Computed values

| Compound | Space group | Case | Method | Remark | Result |
|---|---|---|---|---|---|
| monoclinic Zn2Ni3O8 | C2/m | - | r2SCAN+U+SOC | The undoped crystal's own electrons and holes change the coefficient by 10 μV/K or more up to 10¹⁹ per cm³ at 900 K, and the second set's often at heavier doping and lower temperature too. Those values hang on the gap, and on giving electrons and holes the same relaxation time. HSE06 gives these bands a gap of 2.32 eV | thermopower S (undoped, T = 600 K) -264 uV/K; thermopower S (undoped, T = 900 K) -186 uV/K |
| monoclinic Bi2FeSnO6 | P21/c | at 300 K | r2SCAN+U | - | lattice thermal conductivity along the a axis within a single 100 nm grain 1.6 W/(m K); intragrain lattice thermal conductivity along b for a grain size of 100 nm 1.4 W/(m K); lattice thermal conductivity along the c axis within a single 100 nm grain 1.7 W/(m K) |
| tetragonal KCeSe4 | P4/nbm | - | r2SCAN+rVV10 | - | atomic volume 28 A^3/atom |
| KBiW2O8 | C2/c | at 600 K | DFT (r2SCAN) | - | lattice thermal conductivity along the a axis within a single 100 nm grain 1.2 W/(m K); intragrain lattice thermal conductivity along b for a grain size of 100 nm 0.83 W/(m K); lattice thermal conductivity along the c axis within a single 100 nm grain 1.4 W/(m K) |
| olivine-type Mg2GeS4 | - | - | DFT (r2SCAN) | - | average second-order on-site IFC of Mg atoms 79 N/m; average second-order on-site IFC of Ge atoms 275 N/m; average second-order on-site IFC of S atoms 138 N/m |
| Tl2TiO3 | Pnma | at 300 K | DFT (r2SCAN) | - | a-axis phonon thermal conductivity κph 0.80 W/(m K); lattice contribution to the b-axis thermal conductivity 1.5 W/(m K); phonon thermal conductivity parallel to c 0.80 W/(m K) |
| tetragonal Sc2RuIn | P4/mmm | - | DFT (r2SCAN) | - | plasma energy ħω_p along a 3.7 eV; c-axis plasma frequency 5.3 eV |
| orthorhombic NdCoGe2 | Cmcm | - | DFT (r2SCAN) | - | net non-4f magnetic moment 0.00 μB per formula unit |
| MgSb4Te7 | P-3m1 | - | r2SCAN+rVV10 | - | one-dimensional r.m.s. amplitude of vibration of magnesium atoms at 0 K 0.066 Å; one-dimensional r.m.s. amplitude of vibration of antimony atoms at 0 K 0.044 Å; one-dimensional r.m.s. amplitude of vibration of tellurium atoms at 0 K 0.041 Å |
| monoclinic Sr2Ge3O8 | C2/m | - | DFT (r2SCAN) | without LO-TO splitting | highest Γ-point phonon frequency 711 1/cm |
| Ba4Se3S | Pmmm | - | hybrid DFT (HSE06) | - | electronic dielectric constant 4.59; refractive index n 2.14; birefringence Δn 0.001; below-gap reflectance 0.132; electronic polarizability 36.6 Å³ per formula unit |
| monoclinic Ca2TeO5 | C2/c | at 300 K | DFT (r2SCAN) | - | lattice contribution to the thermal conductivity 4.9 W/(m K); phonon thermal conductivity of the isotopically pure crystal 5.0 W/(m K); κ_lat (grain size 100 nm) 3.7 W/(m K); lattice thermal diffusivity αL 2.1 mm²/s; volumetric heat capacity at constant volume 2.39 MJ/(m³ K); anharmonic linewidth/frequency (heat-capacity-weighted, %) 2.5 |